* α-cristobalite SiO2(101) with 4.9 single silanols per nm², reaction O-H* + SiMe2(NMe2)2 → O-SiMe2(NMe2)* + HNMe2 (first ligand exchange), 1.63 nm² cell: ωB97M-V//r2SCAN+rVV10 (remark: not checked against measurements; the by-product is still bonded) reaction energy ΔE, separated reactants → adsorbed products (before desorption) -0.53 eV
* the gas-phase dissociation AlCl2Br⁺ → AlCl2⁺ + Br: ωB97M-V//ωB97X-D3(BJ) (remark: not checked against measurements) D(0 K) 1.12 eV
* Σ67 STGB in fcc Rh (GB plane (337), rotation axis [1-10]): DFT (r2SCAN) (remark: not checked against measurements; a lower structure may exist; the work of separation may be too high; may not be converged) work of separation, W_sep 4.16 J/m^2
* an isolated pair of neutral Ar and K atoms, lowest electronic state found, relative to the separate atoms: scalar-relativistic r2SCAN (remark: not checked against measurements) interaction energy at a separation of 2.8 Å 0.236 eV, interaction energy at a separation of 3 Å 0.130 eV, interaction energy at a separation of 3.25 Å 0.071 eV, interaction energy at a separation of 3.5 Å 0.043 eV
* glassy InGaZnO4, O atom (bonded to 4 Zn; 3.52 Å from the defect) at interstitial H (charge +1; as a hydroxyl; nearest metals Zn at 2.3 Å, Ga at 2.4 Å, Zn at 2.8 Å, In at 3.0 Å and Ga at 3.1 Å): LAK on r2SCAN geometries (remark: such values missed their lab check; a learned potential made the glass; the structure isn't a minimum in HSE06; includes a lasting rearrangement of the glass) ¹⁷O quadrupolar coupling constant C_Q 2.96 MHz
* adsorbed TiF3 on Si-terminated C54-TiSi2(111): optB88-vdW//rev-vdW-DF2 (remark: the same calculation in rev-vdW-DF2 missed its lab check) adsorption energy ΔE_ads (exothermic negative) -1.79 eV, formation energy w.r.t. Ti(s) + HF(g) + H2(g) -5.25 eV
* c-silicon, Zn_Si center, q = -2: hybrid DFT (HSE06) direction-independent on-site spring constant k of zinc 9.3 eV/Å²
* gas-phase protolytic ligand exchange between TiF4 and (CH3)3CNH2 forming Ti((CH3)3CNH)F3 and HF: CCSD(T)//ωB97X-D3(BJ) (remark: the same calculation in ωB97M-V missed its lab check on transition metals' reaction enthalpies) enthalpy of reaction at 298 K 60.2 kJ mol⁻¹
* amorphous MoO3 with 4.1 OH/nm² (model of the native oxide on Mo), MoO2Cl2 adsorbed on a full inhibitor layer of (dimethylamino)trimethylsilane (bound by SiMe3(NMe2) + H* → SiC3H9* + C2H7N; 2.7 per nm²), less one molecule per cell,, surface cell area 1.46 nm²: transition-state theory on r2SCAN+rVV10 (remark: not checked against measurements; one patch of a glass that a learned potential made; with estimated vibrations) molecular desorption activation energy from the local Arrhenius slope at 400 °C 0.94 eV, log10 of the pre-exponential factor for molecular desorption in s⁻¹ at 400 °C 18.1, decadic logarithm of the molecular desorption rate constant in s⁻¹ at 250 °C 9.1, decadic logarithm of the molecular desorption rate constant in s⁻¹ at 400 °C 11.1, decadic logarithm of the molecular desorption rate constant in s⁻¹ at 550 °C 12.4
* 180-degree domain wall on (11-20) in R3c-phase LiNb0.636Ta0.364O3, the Y wall, one random arrangement of 220 sites: r2SCAN on r2SCAN+rVV10 geometries (remark: not checked against measurements) σ_DW 136 mJ/m², mean E_b for domain wall motion by one step, wall kept flat 30 mJ/m²
* beta-silicon nitride in P6_3/m, Al_i center: r2SCAN with HSE06 band edges (remark: a lower state may be missing; the guest may have taken a host atom's site) ZPL position for hole capture by a center of charge 0 3.07 eV, lattice reorganization energy λ (h⁺ capture, initial q = 0) 0.93 eV, mean energy of the phonons coupled to hole capture by a centre of charge 0 54 meV, HR factor S, lower limit (h⁺ capture, charge state 0) 17.1, classical nonradiative hole-trapping barrier (defect charge 0 before capture) 1.24 eV, photoluminescence linewidth at 300 K for recombination of a valence-band hole with the defect in charge state 0 0.60 eV
* single tantalum adatom on a bare TiN(100) surface: r2SCAN+rVV10 (remark: the program warned about an electronic state) shortest distance to an N atom at the most stable adsorption site 1.90 Å, z_ad − z_top(clean) at the lowest-energy site 1.79 Å, Bader charge q in the most favorable site 0.10 e, adatom local spin magnetic moment, magnitude, by Hirshfeld analysis at the energetically most favourable site 0.00 μ_B
* sulfur impurity at the (11-23)[1-100] symmetric tilt boundary in hexagonal close-packed ruthenium, areal solute density 1/0.83 nm⁻²: RPBE (remark: the same calculation in r2SCAN missed its lab check) solute segregation energy to the lowest-energy site from a substitutional site in bulk Ru (negative if bound) -1.96 eV
* gas-phase bond fission of AlCl3(C2H4) yielding AlCl2(C2H4) + Cl: B2GP-PLYP-D3(BJ)//ωB97X-D3(BJ) (remark: not checked against measurements) BDE at 0 K 4.41 eV
* H adatom on Nb(110), H areal density 1.6 nm⁻², minimum-energy site: rev-vdW-DF2 (remark: this method missed its lab check on pure metals) dissociative adsorption energy of gaseous H2 per H atom (negative for exothermic adsorption) -0.91 eV
* gaseous cyclo[CH(SiH3)CHCHCHCH]: PBE0-D3(BJ) length of the longest C-C bond 1.48 Å